DFT results

CdZnSn2O6 in R3; PBE; cell volume per atom 12.7 Å³ per atom
tetragonal MgZnPb2Sb4 in #82; PBEsol; formation enthalpy 0.06 eV per atom
In8P7As in Cm; r2SCAN; formation enthalpy -0.37 eV per atom
orthorhombic WGeSi in #26; PET-OMAD-S (machine-learned potential); min. optical phonon freq. at Γ (imag. as negative) 112.4 cm⁻¹